{"compound": "α-Al2O3", "space_group": "R-3c", "system": "Ca on Al's site next to Hf on Al's site, in its lowest form at each charge", "method": "HSE06", "remark": "the supercell may bias an open shell's anisotropy; not checked against measurements", "(0/-1) charge transition level above the VBM at -1.5% hydrostatic volume change [eV]": 7.212, "(0/-1) charge transition level above the VBM at +1.5% hydrostatic volume change [eV]": 7.105, "Fermi level above E_V at which the stable charge state changes between 0 and -1, with -2% biaxial strain in the (001) plane [eV]": 7.303, "Fermi level above E_V at which the stable charge state changes between 0 and -1, with +2% biaxial strain in the (001) plane [eV]": 6.782, "(0/-1) charge transition level above the VBM at -1% strain under uniaxial stress along [100], most favorable defect orientation [eV]": 7.181, "(0/-1) charge transition level above the VBM at +1% strain under uniaxial stress along [100], most favorable defect orientation [eV]": 7.091}
{"compound": "lone Co adatom on the Zn-alloyed Mo(110) surface, with Zn in 25% of top-layer sites", "method": "RPBE", "remark": "the same calculation in r2SCAN+rVV10 missed its lab check on metal adatoms; the added element's arrangement is assumed", "adsorption energy relative to the free atom (negative = bound) [eV]": -3.804}
{"compound": "Si(100)-(2×1) surface with all dimers doubly occupied by Cl (one per dimer atom)", "system": "one impact of a neutral 50 eV Ar atom, incident at 55° from the normal, on a line that passes 0.91 Å from Cl 1.9 Å above the top and 1.65 Å from Si 1.2 Å below the top, slab at 0 K, depths below the host's highest atom, negative above it", "method": "r2SCAN molecular dynamics", "remark": "one trajectory, not a mean", "ΔPE at 0.8 fs [eV]": -0.01, "ΔPE at 5 fs [eV]": -0.01, "ΔPE at 9.2 fs [eV]": 0.01, "ΔPE at 13.4 fs [eV]": 0.02, "ΔPE at 17.6 fs [eV]": 0.02, "ΔPE at 21.7 fs [eV]": 0.12}
{"compound": "the aqueous cleavage of the Si-Si bond of SiF3-Si(GeH3)3 (a cluster model of SiGe) by water", "system": "3 further explicit waters, in pure water, associative path", "method": "ωB97M-V/C-PCM//B3LYP-D4", "remark": "this method missed its lab check; in ωB97M-V/SMD it lies below a neighboring minimum, so is no barrier from that side", "ΔG(separated reactants → TS3) at 25 °C with 2 H transfers in TS3 [kJ/mol]": 77.8}
{"compound": "InGaZnO4 in a low-density amorphous state at 5.24 g/cm³", "system": "O atom (neighbours Ga at 1.81 Å (which has 4 O), In at 2.06 Å (5 O), In at 2.11 Å (6 O); 2.13 Å from the defect) at an O vacancy (charge +2; the missing O was bonded to 1 In, 1 Ga and 1 Zn; nearest metals Ga at 2.4 Å, In at 2.5 Å, Zn at 2.6 Å, Ga at 2.8 Å and Zn at 3.3 Å)", "method": "LAK on r2SCAN geometries", "remark": "such values missed their lab check; a learned potential made the glass", "C_Q (e²qQ/h) of ¹⁷O [MHz]": 4.79, "quadrupole asymmetry parameter η": 0.19}
{"compound": "amorphous SiO2 surface bearing 4.1 OH groups per nm²", "system": "reaction O-H* + O-Ta(NMe2)4* → (O)2Ta(NMe2)3* + HNMe2 (later ligand exchange; following O-H* + Ta(NMe2)5 → O-Ta(NMe2)4* + HNMe2; the grafted Ta is bonded to one O of the surface), slab model with a 1.45 nm² lateral cell", "method": "HSE06-D3(BJ)//r2SCAN+rVV10", "remark": "not checked against measurements; one patch of a glass that a learned potential made", "E_rxn to fully separated products [eV]": 0.12, "reaction energy to the separated products at the best site found [eV]": -0.04, "energy of reaction to the adsorbed products (desorption not included) [eV]": -0.69, "E_des of the gaseous product [eV]": 0.80}
{"compound": "Al(CH3)3(ads) → Al(CH3)2(ads) + CH3(ads) on Al-covered Ru(10-15), initial Al coverage 5.9 atoms nm⁻²", "system": "slab area 1.35 × 10⁻¹⁴ cm² per cell", "method": "harmonic transition-state theory on rev-vdW-DF2", "remark": "this method missed its lab check on clean surfaces' barriers; an adsorbed state may be short-lived; it may split as it lands; no saddle, as the path falls straight to the products; may be too fast, as any rise to the separated fragments isn't counted; further bonds break past the saddle", "log10 of the forward rate coefficient in s⁻¹ at 200 °C": 11.3, "log10 of the forward rate coefficient in s⁻¹ at 300 °C": 11.6, "log10 of the forward rate coefficient in s⁻¹ at 400 °C": 11.8}
{"compound": "Σ3 (112)[1-10] symmetric tilt grain boundary in fcc Ir", "system": "loaded normal to the GB at 0 K, lateral dimensions fixed, 32-site bicrystal, minimum width 2.7 Å, GB spacing 13 Å, 450 eV cutoff, strain relative to the clean bicrystal length, tension positive", "method": "PBEsol", "remark": "not fully relaxed", "tensile stress at 15% strain [GPa]": 26.4, "tensile stress at 18% strain [GPa]": 26.1, "tensile stress at 21% strain [GPa]": 25.1}